formula	symmetry	system	method	remark	result
Si3N4 on Si(111)	-	N atom (bonded to 1 H at 1.02 Å and 2 Si at 1.70 to 1.73 Å; 0.9 Å into the amorphous Si3N4 from the interface) in a stack	r2SCAN ΔSCF on HSE06 geometries	atoms' shifts narrowly missed their lab check; one small model of the interface	ΔE_B(N 1s) referenced to the average line position inside the a-Si3N4 layer -0.41 eV
monoclinic indium gallium zinc oxide	P2/m	Zn vacancy, Ga and Zn ordered in rows, charge +1, spin 1/2, about C1 symmetry, nucleus: O with 2 Ga at 1.82 to 1.99 Å and 1 Zn at 1.92 Å, 2.93 Å from the atom with the most spin	HSE06 hybrid DFT	the state is in doubt	¹⁷O hyperfine coupling (A_xx + A_yy + A_zz)/3 -3.01 MHz; anisotropic part b of the ¹⁷O hyperfine interaction (A∥ = a_iso + 2b) -2.35 MHz; ¹⁷O quadrupolar coupling constant C_Q 3.79 MHz; η_Q 0.78; spin density integrated over the atom's Voronoi cell 0.012 electrons; local p-channel spin population (PAW-sphere projection) 0.011 electrons
elemental silicon	-	Hf interstitial, charge +2, spin 1, about C3v symmetry, nucleus: Si with 4 Si at 2.33 to 2.36 Å, 4.85 Å from the atom with the most spin, mean of 3 alike	HSE06 hybrid DFT	the ground state is unsure; the isotropic part lacks core polarization	²⁹Si a_iso -10.8 MHz; A_dip(²⁹Si) (A∥ = A_iso + 2A_dip) -0.57 MHz
clean (110) surface of molybdenum	-	reaction OctSH → C8H17S* + H* (by S-H scission; OctSH = 1-octanethiol), surface cell area 1.54 nm²	optB88-vdW//r2SCAN+rVV10	not checked against measurements	reaction energy to the adsorbed products, relative to the separated reactants -3.88 eV
benzaldehyde adsorbed on bare Ru(0001)	-	coverage 0.99 per nm², intact	rev-vdW-DF2	the same calculation in r2SCAN+rVV10 missed its lab check	electronic adsorption energy ΔE_ads, exothermic negative -3.41 eV
alpha-quartz silicon(IV) oxide	P3221	Cr atom occupying a Si lattice site, most stable geometry for each charge state	r2SCAN meta-GGA	the supercell may bias an open shell's anisotropy; not checked against measurements	strain derivative of the defect formation energy, dE_f/dε, for biaxial tension in the (001) plane, q = +1, E_F at the VBM 3 meV/%; rate of change of the formation energy with uniaxial-stress tensile strain along [100], q = +1, Fermi energy at the valence band edge, lowest value over orientations 1 meV/%; maximum strain derivative of the defect formation energy over orientations, uniaxial tension along [100], charge state +1, Fermi level at the VBM 2 meV/%
aluminium nitride	P63mc	ordered alloy with Si on 1 of 8 Al sites, wurtzite phase, neutral Al7SiN8 cell with P3m1 symmetry, sheared on the (10-10) plane in the [-12-10] direction, all other stresses relaxed to zero	r2SCAN meta-GGA	-	Cauchy shear stress at 21% shear strain 18.3 GPa; Cauchy shear stress at 24.5% shear strain 19.0 GPa; Cauchy shear stress at 28% shear strain 18.4 GPa
gaseous Bi(vinyl)Cl2	-	-	PBE0-D3(BJ)	-	total dipole moment 3.80 D; highest occupied molecular orbital eigenvalue, ε_HOMO -7.80 eV; calculated E_gap (HOMO-LUMO) 5.67 eV; zero-point vibrational correction 114.5 kJ/mol; standard entropy S° at 298 K 385 J/(mol K); strongest infrared absorption peak, harmonic wavenumber 320 cm⁻¹
Ca2Pd3Ge	R-3m	-	RPBE	not checked against measurements	squared Drude plasma frequency (ħω_p)² along a 11.1 eV²; cc component of the squared intraband plasma frequency, (ħω_p,cc)² 26.2 eV²
Ge(100)-(2×1) surface made up of H–Ge–Ge–OH dimers with all OH groups on one side of the row	-	band of the antisymmetric C-H stretch of CH2 bonded to C and N (2 modes per cell) at the reacting site after the step O-H* + Hf(NEtMe)4 → O-Hf(NEtMe)3* + HNEtMe, 1.3 nm² surface cell	r2SCAN+rVV10	the product may have lower forms	ω_harm (lowest mode of the band) 2931 cm⁻¹; ω_harm (highest mode of the band) 2939 cm⁻¹
the gas-phase dissociative electron attachment e⁻ + Ta(NtBu)Br2 → Ta(NtBu)Br + Br⁻	-	-	PBE0-D3(BJ)//ωB97X-D3(BJ)	not checked against measurements; a ground state's spin is unsure	E_th (thermochemical, 0 K) 1.42 eV
I atom transfer from adsorbed CH3I to the Si-terminated C54-TiSi2(111) surface, leaving CH3*	-	-	optB88-vdW//rev-vdW-DF2	the same calculation in rev-vdW-DF2 missed its lab check	energy barrier for the surface reaction from the adsorbed initial state 0.76 eV; saddle-point energy with respect to the gaseous reactant 0.18 eV
second intermediate in the aqueous cleavage of the Si-N bond of Si(NH2)3-NHSi(NH2)3 (a cluster model of silicon nitride) by water	-	3 further explicit waters, in pure water, associative path; at this point: adduct	ωB97M-V/SMD//B3LYP-D4	-	Wiberg bond index of the Si–N bond to the leaving group 0.39; central Si atomic charge (IAO) 1.71 e; leaving-nitrogen IAO charge -0.94 e; Si-O Wiberg bond order (new bond) 0.89
surface decomposition of SiFI* to SiI* + F* on the Si termination of Mo3Si(110)	-	-	optB88-vdW//rev-vdW-DF2	not checked against measurements	energy of reaction with all species adsorbed separately 0.26 eV
otherwise H-covered Si(001)-2×1	-	reaction SiHCl3(g) → SiCl3* + H* (dissociative adsorption) at the two atoms of one dimer (bare Ge and bare Ge), 2.36 nm² cell	transition-state theory on RPBE//r2SCAN+rVV10	r2SCAN+rVV10 missed its lab check on barriers	log10(rate/s⁻¹) per free site from the gas at 1 Torr, 400 °C -6.0; log10(rate/s⁻¹) per free site from the gas at 1 Torr, 600 °C -4.3; log10(rate/s⁻¹) per free site from the gas at 1 Torr, 800 °C -3.2; log10(rate/s⁻¹) per free site from the gas at 1 Torr, 1000 °C -2.4
dipolar dissociation (DD) channel e⁻ + HfF3(OH) → F⁻ + [HfF2(OH)]⁺ + e⁻ (gas phase)	-	-	CCSD(T)//ωB97X-D3(BJ)	not checked against measurements	E_th (thermochemical, 0 K) 11.06 eV